First-principles data

[optB88-vdW] BaPd₆Ge₄ (space group #187): density of states within about 0.4 eV of the Fermi level = 0.445 states/eV per atom
[GGA-PBEsol] NbIr₂Rh (space group #123): formation energy = -0.60 eV per atom
[r2SCAN+rVV10] ZnS (space group #8), Si-for-Zn substitution (site 2 of 5), on 1 of 15 sublattice sites: computed widest gap near the Fermi level = 1.486 eV, computed gap between filled and empty levels = 1.486 eV; vs measured: undoped ZnS (phase not stated): band gap 3.68 eV (300 K, direct)
[HSE] HfTi3C2As2 (space group P3m1), (11-20) surface, 6.4 Å film: density of states within about 0.2 eV of the Fermi level = 0.453 states/eV per atom
[r2SCAN-L] MgAg₁₂Sn₃ (space group #123), neutral Ag vacancy defect (site 1 of 5), supercell of 32 atoms: density of states within about 0.4 eV of the Fermi level = 0.332 states/eV per atom
[N12-SX] NaBaAgSnSe₄ (space group #82), (100) face, 7.4 Å thin film: ionization energy = 5.82 eV
[r2SCAN+rVV10] Ga₃AlSeTe₅ (space group #8), (010) face, 8.3 Å thin film: surface energy = 0.42 J/m²
[r²SCAN] V₄Rh₄Co (space group #139), Au-for-Rh substitution, on 1 of 12 sublattice sites: density of states within about 0.4 eV of the Fermi level = 1.035 states/eV per atom